DFT results

Task: estimate the HISS result for a Ge-on-Ga substitution next to the N vacancy (Ge$_\text{Ga}$–V$_\text{N}$) in wurtzite GaN (P6$_{3}$mc, hexagonal) (net spin 0 μB at charge +2 and 1 μB at charge +1, in a metastable form at charge +1) (remark: the pair isn't bound at some charges; such barriers missed their lab check, and real ones can be far lower).
Answer: E$_{b}$ (Marcus), electron capture, q = +2 0.06 eV, classical hole capture barrier at charge +1 from the configuration coordinate diagram 1.55 eV and Marcus hole-capture barrier, q = +1 1.07 eV

Q: What does DD-r²SCAN give for a Re-on-Mg substitution (Re$_\text{Mg}$) in cubic MgO (Fm$\bar{3}$m, cubic) (net spin 2 μB at charge +1 and 1 μB at charge 0) (remark: the carrier changes its orbital on the way; such barriers missed their lab check, and real ones can be far lower)?
A: The E$_{b}$ (Marcus), electron capture, q = +1 is 0.48 eV.

Task: estimate the DFT (r2SCAN) result for a substitutional As impurity next to a substitutional Sb impurity (As$_\text{Si}$–Sb$_\text{Si}$) in diamond cubic Si (net spin 0 μB at charge +2 and 1 μB at charge +1) (remark: the pair isn't bound at some charges; such barriers missed their lab check, and real ones can be far lower).
Answer: E$_{b}$ (Marcus), electron capture, q = +2 0.57 eV, classical hole capture barrier at charge +1 from the configuration coordinate diagram 0.37 eV and Marcus hole-capture barrier, q = +1 1.35 eV

Task: estimate the HISS result for Si on Hf's site next to W on Hf's site in monoclinic HfO2 (P21/c) (net spin 1 μB at charge +1 and 2 μB at charge 0, in a metastable form at charge 0) (remark: such barriers missed their lab check, and real ones can be far lower).
Answer: E$_{b}$ (Marcus), electron capture, q = +1 0.27 eV

Q: What does hybrid DFT (HSE06) give for a Mg-on-Ga substitution next to the Ga vacancy (Mg$_\text{Ga}$–V$_\text{Ga}$) in β-Ga$_{2}$O$_{3}$ (C2/m, monoclinic) (on the Ga site with 4 O neighbours at a mean 1.84 Å and the Ga site with 6 O neighbours at a mean 2.00 Å, net spin 2 μB at charge -2 and 1 μB at charge -3, in a metastable form at charge -2) (remark: the pair isn't bound at some charges; an unsure charge correction; the carrier changes its orbital on the way; the host also self-traps holes; its two charges lie on unlike sites; such barriers missed their lab check, and real ones can be far lower)?
A: The Marcus hole-capture barrier, q = -3 is 0.06 eV.

Q: What does hybrid DFT (HSE06) give for a native O interstitial (O$_\text{i}$) in HfZrO$_{4}$ (Pc, monoclinic) (net spin 1 μB at charge -1 and 0 μB at charge -2) (remark: one charge is never the lowest (negative U); the host also self-traps holes; such barriers missed their lab check, and real ones can be far lower)?
A: The Marcus hole-capture barrier, q = -2 is 0.00 eV.

Task: estimate the DD-r²SCAN result for a C-on-Si substitution next to the N vacancy (C$_\text{Si}$–V$_\text{N}$) in β-Si$_{3}$N$_{4}$ (P6$_{3}$/m, hexagonal) (on the N site with 3 Si neighbours at a mean 1.73 Å, net spin 1 μB at charge 0 and 0 μB at charge -1, in a metastable form at charge -1) (remark: other motions may carry the capture; such barriers missed their lab check, and real ones can be far lower).
Answer: E$_{b}$ (Marcus), electron capture, q = 0 0.11 eV

Task: estimate the DD-r²SCAN result for a Pd-on-Cd substitution (Pd$_\text{Cd}$) in zincblende CdTe (F$\bar{4}$3m, cubic) (net spin 2 μB at charge 0 and 1 μB at charge -1) (remark: the carrier changes its orbital on the way; such barriers missed their lab check, and real ones can be far lower).
Answer: E$_{b}$ (Marcus), electron capture, q = 0 0.58 eV and Marcus hole-capture barrier, q = -1 0.65 eV

Q: What does DD-r²SCAN give for a native P interstitial (P$_\text{i}$) in zincblende InP (net spin 0 μB at charge +3 and 1 μB at charge +2) (remark: one charge is never the lowest (negative U); one vibration describes it poorly; such barriers missed their lab check, and real ones can be far lower)?
A: The E$_{b}$ (Marcus), electron capture, q = +3 is 0.13 eV, the classical hole capture barrier at charge +2 from the configuration coordinate diagram is 0.11 eV and the Marcus hole-capture barrier, q = +2 is 0.09 eV.